With EAM (force field), we obtain for NiPt2Cu5 (Pmmm) (remark: doubtful: it relaxed to a cell whose proportions differ from the given one's by over 8%) a compression modulus of 169 GPa.
With WC, we obtain for In2SnS (I-42d) (+4.5% biaxial strain in the (001) plane) a strain energy E_s of 16.18 meV per atom and an average in-plane normal stress (+ tensile, − compressive) of 1.746 GPa.
With rVV10, we obtain for thiourea (CH4N2S) (Pnma) (pressurized to 8 GPa) an electron band mass of 1.16 mₑ.
Calculations on NbMo2CrN2 (P4mm) (ε_biax = +3% in the (001) plane, all other strains zero) with r²SCAN-L yield a near-Fermi-level density of states (DOS, window half-width ≈ 0.2 eV) of 0.461 states/eV per atom, a degree of spin polarisation around E_F of 14.32 % and a largest on-site spin moment of 2.509 Bohr magnetons.